Computed values

We ran r2SCAN+rVV10 on a loss peak (mostly the symmetric C-H stretch of CH3 bonded to N) in the infrared difference spectrum (after less before, reacting groups only, field normal to the surface, 20 cm-1 line width) of the step N-Hf(NH2)(NMe2)2* + NH3 → N-Hf(NH2)2(NMe2)* + HNMe2 (earlier: Hf(NMe2)4 binds at N-H and loses NMe2 as HNMe2, then NH3 replaces the grafted group's NMe2 with NH2, releasing HNMe2) on β-Si3N4(0001) with 6.0 NH2 and 6.0 NH per nm² (1.5 nm² cell) (remark: not checked against measurements; the product may have lower forms) and found that its infrared (IR) absorption intensity lost per simulation cell, as for one line of the same height is 77 km/mol.

We ran r2SCAN+rVV10 on a loss peak (mostly the C-H stretch of CH3 bonded to N; the lower in wavenumber of 2 such) in the infrared difference spectrum (after less before, reacting groups only, field normal to the surface, 20 cm-1 line width) of the step NMe2* + H* → HNMe2 (earlier: HNMe2 dissociates at a bond to H) on bare Rh(111) (1.0 nm² cell) (remark: not checked against measurements; the product may have lower forms) and found that its infrared (IR) absorption intensity lost per simulation cell, as for one line of the same height is 3.7 km/mol.

When a loss peak (mostly the Si-H stretch of SiH bonded to three Si) in the infrared difference spectrum (after less before, reacting groups only, field normal to the surface, 20 cm-1 line width) of the step Cl* + H* → HCl(g) (at neighbouring atoms of two dimers in one row (Si-Cl and Si-H)) on otherwise clean Si0.75Ge0.25(001)-2×1 (lateral cell size 2.4 nm²) is calculated with r2SCAN+rVV10 (remark: not checked against measurements; the product may have lower forms), the infrared (IR) absorption intensity lost per simulation cell, as for one line of the same height is 11 km/mol.

When a loss peak (mostly the antisymmetric C-H stretch of CH3 bonded to Sn) in the infrared difference spectrum (after less before, reacting groups only, field normal to the surface, 20 cm-1 line width) of the step O-SnMe3* + H2O → O-SnMe2(OH)* + CH4 (earlier: SnMe4 binds at O-H and loses Me as CH4) on amorphous InGaZnO4 with 6.9 OH per nm² (1.2 nm² cell) is calculated with r2SCAN+rVV10 (remark: not checked against measurements; one small patch, and a learned potential made the glass; the product may have lower forms), the infrared (IR) absorption intensity lost per simulation cell, as for one line of the same height is 5.5 km/mol.

We ran r2SCAN+rVV10 on a loss peak (mostly the O-C stretch of CH3 bonded to O) in the infrared difference spectrum (after less before, reacting groups only, field normal to the surface, 20 cm-1 line width) of the step OMe* → H2C=O* + H* (earlier: OMe is adsorbed alone) on bare Mo(110) (1.1 nm² cell) (remark: not checked against measurements; the product may have lower forms) and found that its infrared (IR) absorption intensity lost per simulation cell, as for one line of the same height is 48 km/mol.

When a loss peak (mostly the O-H stretch of weakly hydrogen-bonded OH bonded to Si) in the infrared difference spectrum (after less before, reacting groups only, field normal to the surface, 20 cm-1 line width) of the step O-SiMe3* + SiCl4 → O-SiCl3* + SiMe3Cl (earlier: SiMe3(NMe2) binds at O-H and loses NMe2 as HNMe2) on alpha-cristobalite SiO2 (101) surface carrying 4.9 × 10¹⁴ single silanols/cm² (lateral cell size 1.6 nm²) is calculated with r2SCAN+rVV10 (remark: not checked against measurements; the product may have lower forms), the infrared (IR) absorption intensity lost per simulation cell, as for one line of the same height is 15 km/mol.

We ran r2SCAN+rVV10 on a loss peak (mostly the O-H stretch of OH bonded to Al) in the infrared difference spectrum (after less before, reacting groups only, field normal to the surface, 20 cm-1 line width) of the step O-H* + SiMe3(NMe2) → O-SiMe3* + HNMe2 on hydroxylated α-Al2O3(1-102), with 4.1 terminal OH and 4.1 bridging OH per nm² (1.2 nm² cell) (remark: not checked against measurements; the product may have lower forms) and found that its infrared (IR) absorption intensity lost per simulation cell, as for one line of the same height is 16 km/mol.

We ran r2SCAN+rVV10 on a loss peak (mostly the Sn-H stretch of SnH bonded to three Si) in the infrared difference spectrum (after less before, reacting groups only, field normal to the surface, 20 cm-1 line width) of the step H* + H* → H2(g) (at the two atoms of one dimer (Si-H and Sn-H)) on (2×1)-reconstructed Si(001) with all other surface sites left bare (lateral cell size 2.4 nm²) (remark: not checked against measurements; the product may have lower forms) and found that its infrared (IR) absorption intensity lost per simulation cell, as for one line of the same height is 39 km/mol.